DFT results

* wurtzite AlN, Li replacing Al next to H in an interstitial position, charge -1, atom: Li with 1 H at 1.76 Å, 4 N at 1.92 to 2.36 Å and 3 Al at 2.56 to 2.57 Å, part of the defect: PBEsol ΔSCF on r2SCAN geometries (remark: such values missed their lab check, which had only other elements) Li 1s XPS chemical shift vs. Li on the Al site (q = -2) 0.88 eV
* interstitial O near the interface of ZrO2/SiO2 on Si(001), 0.6 Å into the Si from interface 1, the upper (001) face of Si against SiO2, bonded to 2 Si at charge 0: DFT (r2SCAN) (remark: one site in one model; shallow levels aren't counted; the defect moves or rebonds away from this site) stable charge q for EV ≤ EF ≤ EC of Si 0.00 e
* first transition state in the aqueous cleavage of the Si-N bond of Si(OSiH3)2(NH2)-NHSiH3 (a cluster model of silicon oxynitride) by water (helped by NH3), 3 further explicit waters, etchant at 1 mol/L, associative path; at this point: Si-O forms and H transfer: ωB97M-V/SMD//B3LYP-D4 WBI of the Si–N bond to the leaving group 0.76, intrinsic atomic orbital (IAO) charge on the Si center 1.76 e, q_IAO(leaving N) -1.17 e, Wiberg bond index of the forming Si–O bond 0.41
* otherwise adsorbate-free AlAs(110) surface, reaction PHC(CH3)3* → PH* + H* + CH2C(CH3)2(g) (β-hydride elimination; the group's β H atom goes to a surface As atom that is bonded to its site) at two bonded surface atoms (Al-PHC(CH3)3 and As-H), surface cell area 1.36 nm²: RPBE//r2SCAN+rVV10 (remark: not checked against measurements) reaction energy to the separated products 2.05 eV, reaction energy with products still adsorbed 2.45 eV, energy cost of desorbing the gaseous product from the surface -0.40 eV